DFT results

[a search for surface states (r²SCAN)] MgSiAs2 in Pna21 (remark: may differ on a face or cut of like energy): calculated energy range of the band gap covered by surface states = 0.28 eV, calculated extent of occupied surface states into the band gap = 0.00 eV, calculated energy depth to which empty surface states extend into the bandgap = 0.28 eV